Calculated properties

crystal, symmetry, system, method, remark, result
Na3Ba3As2Bi, P-62m, at 3 GPa, GLLB-SC, -, reciprocal of the direction-averaged inverse hole effective mass 0.347 m_0
KCaNb2O6, Cmmm, -, PBEsol, -, average volume per atom 12.5 Å³ per atom
HfNi2Al5, I4/mmm, -, optB88-vdW, -, average volume per atom 14.8 Å³ per atom
YInCO, R-3m, -, SevenNet-0 (machine-learned potential), -, VRH shear modulus G 45.37 GPa; Hill Young's modulus EH 120.6 GPa; C11 223.5 GPa; C12 81.23 GPa; C13 73.19 GPa; C33 170.6 GPa
ordered Ba1.5Sr1.5Sn0.5Ge1.5Pb, C2, -, HSE06, -, average volume per atom 34.9 Å³ per atom
Hf3S5Te, P3m1, -, HSEsol, -, computed band gap 0.00 eV
Hf2ZrVO8, P-42m, -, HSE06, -, largest on-site spin moment 0.971 Bohr magnetons
NbPt2SSe5, Cm, -, HSE06+D3(BJ), -, DOS near EF (about ±0.2 eV) 0.207 states/eV per atom
CaGeSe2, Fd-3m, -, DD-PBE0, -, computed Eg (direct) 2.273 eV; optical transition energy (median) 4.387 eV
Al4PAs3, Amm2, -, PBEsol, -, ΔEf -0.46 eV atom⁻¹
Rb2CaZn2S4, C2/m, -, PBEsol, -, lowest optical-branch frequency at the BZ center (negative for an imaginary mode) 57.72 cm⁻¹
Cs2H2Te, C2/c, -, PBEsol, doubtful, reciprocal of the direction-averaged inverse hole effective mass 1.793 m_0
ordered Au2Te0.5Se2.5, I4/m, -, BEEF-vdW, -, DOS near EF (about ±0.2 eV) 0.453 states/eV per atom
LaHgPb, P63mc, -, PET-MAD-S 1.6 (machine-learned potential), doubtful: it relaxed to a cell whose proportions differ from the given one's by over 8%, C44 26.92 GPa; polycrystalline Poisson's ratio ν (Hill average) 0.339; longitudinal wave velocity of the polycrystalline aggregate 2.689 km/s; polycrystalline transverse sound velocity 1.326 km/s; Debye temperature (elastic) 143.9 K
FePdNi, I4mm, -, AM05, doubtful: it includes the strain energy of another functional's geometry, ΔEf -0.02 eV atom⁻¹
Bi2Ir2O7, Fd-3m, -, optB86b-vdW, -, DOS near EF (about ±0.4 eV) 0.356 states/eV per atom
Ba2Cu2BiAs, P-6m2, P-6m2 order with 50% unlike pairs, PET-MAD-S 1.6 (machine-learned potential), -, average volume per atom 27.9 Å³ per atom
BaPbCu2Se2F2, P4mm, -, PBEsol, -, photon energy at which the absorption coefficient reaches 10 μm⁻¹ 1.526 eV; reflectance at 589 nm 27.73 %; index of refraction at 589 nm 3.070; extinction coefficient at 589 nm 0.653; index of refraction at 193 nm 1.914; extinction coefficient at 193 nm 2.051
ScBi3V2O9, C2/m, -, r2SCAN, doubtful: it includes the strain energy of another functional's geometry, ΔEf -2.01 eV atom⁻¹
Pt9AuSn2, P4/mmm, +3% biaxial strain in the (001) plane, r2SCAN, doubtful, energy difference ΔE with respect to the unstrained lattice 13.76 meV atom⁻¹
MgErNi4, F-43m, -, PET-OMat-S (machine-learned potential), -, average volume per atom 14.0 Å³ per atom
MgTa2S4, Imm2, at 8 GPa, HSE06, -, computed Eg (direct) 0.924 eV
In2TiCl6, P-3m1, -, SCAN+rVV10, -, ΔEf -1.53 eV atom⁻¹
NaLaZr2O6, R3, -, r2SCAN-L, -, average volume per atom 13.6 Å³ per atom
γ-TiAl, P4/mmm, under uniaxial strain of +1% in the [001] direction, LDA (VWN), -, DOS near EF (about ±0.2 eV) 0.942 states/eV per atom; ⟨vF⟩ 3.601 10⁵ m/s
ordered Mg0.5Cd0.25Zn0.25Te, I-42m, -1% isotropic strain within the (001) plane, HSE06, -, "computed Eg (direct) 2.424 eV; energy difference ΔE with respect to the unstrained lattice 1.157 meV atom⁻¹; average in-plane normal stress (+ tensile, − compressive) -0.465 GPa"
Fe3Ni7, C2/m, +3% isotropic strain within the (001) plane, r2SCAN, -, "DOS near EF (about ±0.2 eV) 0.573 states/eV per atom; spin polarization P close to the Fermi level -52.55 %; largest on-site spin moment 3.237 Bohr magnetons; energy difference ΔE with respect to the unstrained lattice 20.39 meV atom⁻¹; average in-plane normal stress (+ tensile, − compressive) 9.593 GPa"
TiCo6Ge6, P6/mmm, -, PBEsol, -, DOS near EF (about ±0.4 eV) 0.790 states/eV per atom
Ag2YGaGeO6, C2, -, r2SCAN, -, ΔEf -1.84 eV atom⁻¹
LaZrPd2Ge2, P-3m1, -, HSE06, -, DOS near EF (about ±0.2 eV) 0.320 states/eV per atom
TaMnCo2, P4/mmm, 120° spiral magnetic order, PBEsol, -, average volume per atom 11.9 Å³ per atom
CrCo2, Cmcm, -2% isotropic strain within the (001) plane, HSE06, -, computed band gap 0.00 eV